Calculated properties

When a C atom (bonded to 3 H and O) of intact adsorbed MeOH on α-Al₂O₃ with a hydroxylated (11̄02) facet carrying terminal OH at 4.1 nm⁻² and bridged OH at 4.1 nm⁻² (adsorption density 0.82 nm⁻²) is calculated with r²SCAN+rVV10, the length of the C–H bond is 1.09 Å, the length of the C–O bond is 1.44 Å and the vertical distance above the highest heavy atom of the adsorbate-free surface is 1.2 Å.
We ran ωB97X-D3(BJ) on gaseous RuH(hfac)(CO)2⁺ (doublet, cation of: dicarbonyl(hexafluoroacetylacetonato)hydridoruthenium) and found that its ∠(C–Ru–O)_max is 175 °, its hydrogen–ruthenium–oxygen angle is 100 ° and its bond angle ∠(O–Ru–O) is 88 °.
We ran optB88-vdW//rev-vdW-DF2 on bond scission in SiBr₃N(CH₃)₂* yielding SiBr₂N(CH₃)₂* + Br* on Si-terminated HfSi(210) (axes chosen so that b < c < a) (remark: not checked against measurements; a bond is so stretched that an adsorbate may be little more than its pieces) and found that its reaction energy relative to isolated adsorbed species, without coadsorbate interactions is -1.80 eV.
We ran r2SCAN meta-GGA on an excess chlorine atom in a-Ru₃₇Ta₃₇N₂₆ (in one cell, at the most stable site, with nearby atoms Ru 2.40, Ta 2.47, Ru 2.55, Ta 2.76, Ta 2.86, Ta 3.07, Ta 3.13 Å away, without zero-point energy) (remark: not checked against measurements; a most stable site has a host atom moved to another place, and a lower one may have been missed; a learned potential made the glass) and found that its solution energy Es per dissolved atom at the energetically preferred site, from Cl₂ gas is 0.74 eV.
We ran HSE06//r²SCAN+rVV10 on initially bare bixbyite Y2O3(111), after replacing 0.5 O per nm² by S (1.94 nm² cell) and found that its ΔE_vac vs. the unmodified surface (referenced to the potential deep in the slab) is 0.35 eV.
We ran PBEsol at r²SCAN's lattice on a Li_Zn center in zinc blende ZnSe (charge -1, Td symmetry, local vibrational mode: the only one, 3-fold degenerate) and found that its harmonic vibrational frequency (64-site supercell, single k-point) is 364 cm-1.
We ran HSE06+D3(BJ)//r²SCAN+rVV10 on an individual Mg atom on an uncovered InP(110) substrate (unreacted with the surface) (remark: the same calculation in r2SCAN+rVV10 missed its lab check; the intact adatom is only metastable) and found that its Eb = E_slab + E_atom − E_slab+atom is 1.75 eV.
We ran r²SCAN+rVV10 on the reaction NH3(g) → NH2* + H* (dissociative adsorption; NH2 goes to the Ga atom and H to the N atom) at two top atoms that face each other across a trough (bare Ga and bare N) on clean GaN (101̄0) facet (1.32 nm² surface cell) and found that its new N-Ga bond length in the product is 1.90 Å and its new H-N bond length in the product is 1.04 Å.
We ran r²SCAN+rVV10 on one CH4 molecule in GeSe₂ glass (site of lowest insertion energy in one supercell, nearest atom of the unperturbed glass 3.45 Å from its center, tightest contact H–Se 2.98 Å) (remark: not checked against measurements; a learned potential made the glass) and found that its incorporation energy relative to the isolated gas species (negative if bound) is -0.29 eV and its ZPE term in the dissolution energy is 0.03 eV.
When a V_Ge center in hexagonal germanium(IV) oxide (overall spin moment 1 μB when the defect charge is -1, 0 μB when it is -2, metastable arrangement when it is -1) is calculated with r2SCAN meta-GGA (remark: one charge is never the lowest (negative U); such values missed their lab check), the ΔE_rel at q = -2, initial geometry q = -1 is 1.62 eV.
When the reaction O-H* + BEt3 → O-BEt2* + C2H6 (first ligand exchange) on α-cristobalite SiO₂(101) slab with 4.9 single Si–OH groups per square nanometer of surface (1.63 nm² supercell) is calculated with r²SCAN+rVV10, the vacuum-aligned highest occupied eigenvalue of the initial slab is -8.31 eV, the slab LUMO energy relative to vacuum before the reaction step is -1.59 eV and the change in outward dipole moment per cell from the initial surface to the transition state is 0.21 e Å.
When Pd on Zr's site in HfZrO4 [P-1] (an ordered alloy) is calculated with DD-RSH-CAM (remark: less sure for a partly filled d or f shell), the ε(-3/-4) − Ev is 6.08 eV and the Ec − ε(-3/-4) is 0.45 eV.